According to vdW-DF3-opt2, a freestanding sheet of ZrHf2S2Se4 in C2/m (2 monolayers) has an ionization potential of 6.0 eV.